Rh3Sc2Si3Zr [Amm2] was studied in r²SCAN, where its enthalpy of formation equals -1.13 eV per atom. AgBr6EuFr2 [Fm-3m] was studied in r²SCAN+rVV10, where its enthalpy of formation equals -1.69 eV per atom. lanthanum selenate (La2(SeO4)3) [C2/c] was studied in r²SCAN, where its enthalpy of formation equals -1.74 eV per atom. Measurements on La2(SeO4)3 (phase not stated) find a formation enthalpy of -688.2 kcal/mol (298 K). Within r²SCAN, ordered Rb1.5K0.5ZnSn [Pm] is found to have an enthalpy of formation of -0.24 eV per atom. SrPdInGa [R3m] was studied in r²SCAN, where its enthalpy of formation equals -0.62 eV per atom. TlAg2TeBr8 [P2/m] was studied in r²SCAN+rVV10, where its enthalpy of formation equals -0.44 eV per atom. Within r²SCAN, Ca3INa3O8 [R-3m] is found to have an enthalpy of formation of -2.04 eV per atom. AlCo8Ta3 [P3m1] was studied in r²SCAN, where its enthalpy of formation equals -0.14 eV per atom.